Computed values

Calculations on Sr<sub>2</sub>GaGe (#11) with r²SCAN yield a mean net atomic charge of Sr from Bader analysis of 1.31 e, a mean net atomic charge of Ga from Bader analysis of -1.07 e and a mean net atomic charge of Ge from Bader analysis of -1.56 e.